Computed values

## CdCu2SiSe4 (space group I-42m, No. 121)
HSE06 results
theoretical E_g^dir: 1.52 eV
theoretical band gap in the presence of spin-orbit coupling: 1.48 eV